Computed values

Calculations on Co₃Pd₁₂ScTi₄ [No. 160] with GGA-PBEsol yield a shear modulus of 87 GPa and a Young's modulus of 227 GPa.
With r²SCAN+rVV10, we obtain for Sb3Te5 [R-3m] a magnetic moment of 0.00 μB per atom.
With r²SCAN+rVV10, we obtain for O₂Pb₃ [No. 67] a formation energy of -0.90 eV per atom.
Calculations on CoGa₂Te₆V [No. 10] with r²SCAN+rVV10 yield a formation energy of -0.36 eV per atom.
Calculations on Mn₃O₅Y [No. 156] with r²SCAN yield a density of 4.81 g/cm³, an energy above competing phases of 30 meV/atom and a cohesive energy of 5.62 eV/atom.
With r²SCAN, we obtain for Co6Al19 [C2/m] a shear modulus of 71 GPa and a Young's modulus of 181 GPa.
With r²SCAN, we obtain for rock-salt CrSe [Fm-3m] a magnetic moment of 0.00 μB per atom.
With r²SCAN+rVV10, we obtain for Fe2Ni2PdAs4 [P21/m] a formation energy of -0.16 eV per atom.
With r²SCAN, we obtain for As₈Sn₃ [No. 199] a density of 4.48 g/cm³, an energy above competing phases of 35 meV/atom and a cohesive energy of 2.97 eV/atom.
With r²SCAN, we obtain for the (101) surface of ScNb3Mn4Be4 [Pmm2] a surface energy of 2.11 J/m².
Calculations on O₆RhWY [No. 14] with r²SCAN yield a density of 7.36 g/cm³, an energy above competing phases of 74 meV/atom and a cohesive energy of 6.20 eV/atom.
With r²SCAN+rVV10, we obtain for ZnFeAl2Te6 [P1] a volume of 27.5 Å³ per atom.